{"compound": "triclinic Ag2HfO5V", "space_group": "P-1, #2", "method": "r2SCAN+U", "ρ [g/cc]": 5.90, "energy relative to competing phases [meV per atom]": 61, "density of states at the Fermi energy [per eV per atom]": 0.03}
{"compound": "tetragonal Hg2KTe4Tl", "space_group": "I-42m, #121", "method": "r2SCAN+rVV10", "magnetic moment [Bohr magnetons per atom]": 0.0}
{"compound": "trigonal PoSeTe", "space_group": "P-3m1, #164", "system": "start: HSE06", "method": "G₀W₀@HSE06 with spin-orbit coupling", "class margin from G₀W₀ quasiparticle energies [eV]": 0.25, "E_inv (G0W0, negative for inverted bands) [eV]": -0.27}
{"compound": "monoclinic C2CaO6Sn", "space_group": "P2_1/c, #14", "method": "r2SCAN meta-GGA", "cell volume per atom [Å3/atom]": 14}
{"compound": "BaAuF6", "space_group": "C2/m", "method": "r2SCAN+rVV10", "magnetic moment [Bohr magnetons per atom]": 0.0}
{"compound": "monoclinic Cs4NNaPbS3", "space_group": "P2_1/c, #14", "method": "r2SCAN meta-GGA", "cell volume per atom [Å3/atom]": 37}
{"compound": "tetragonal Co2LiMoN4", "space_group": "I-42m, #121", "system": "(101) face", "method": "r2SCAN meta-GGA", "WF [eV]": 4.1}
{"compound": "Mg3V7Si5O20", "space_group": "C2/m", "method": "r2SCAN+U", "FM stabilisation energy against the most favourable competing order [meV per magnetic atom]": -285}
{"compound": "Li2Be2MnAl2O7", "space_group": "P3m1", "method": "r2SCAN+U", "largest local moment [μB]": 3.65, "magnetization [T]": 0.00, "FM stabilisation energy against the most favourable competing order [meV per magnetic atom]": -483}
{"compound": "rhombohedral Co4Ir5Ni", "space_group": "R3m, #160", "method": "r2SCAN meta-GGA", "formation energy from the elements [eV/atom]": 0.0}
{"compound": "RePdP2", "space_group": "Pmn21", "method": "r2SCAN+rVV10", "formation energy from the elements [eV/atom]": -0.3}
{"compound": "triclinic Cu4FeLu4Mn3O20Sc4", "space_group": "P1, #1", "method": "r2SCAN+U", "cell volume per atom [Å3/atom]": 12}
{"compound": "hexagonal C2CrMnPTa", "space_group": "P6_3mc, #186", "method": "r2SCAN meta-GGA", "largest local moment [μB]": 2.46, "magnetization [T]": 0.82, "magnitude of the spin polarization at the Fermi level [%]": 30, "FM stabilisation energy against the most favourable competing order [meV per magnetic atom]": 56.1}
{"compound": "monoclinic BiPd2", "space_group": "C2/m, #12", "method": "r2SCAN+rVV10", "magnetic moment [Bohr magnetons per atom]": 0.0}
{"compound": "monoclinic GaLa3O6", "space_group": "C2/m, #12", "method": "the learned potential PET-MAD, at its own relaxed structure and not DFT's", "mean atomic volume of the MLFF-optimized structure [Å3/atom]": 17.62, "MLIP formation energy (MLIP-relaxed structures) [eV/atom]": -3.212, "ΔE_MLIP vs. competing phases (all phases MLIP-relaxed) [meV per atom]": 138}
{"compound": "rhombohedral LaMn2V", "space_group": "R-3m, #166", "method": "r2SCAN meta-GGA", "ρ [g/cc]": 6.17, "energy relative to competing phases [meV per atom]": 168, "cohesive energy per atom [eV/atom]": 3.72, "density of states at the Fermi energy [per eV per atom]": 0.58}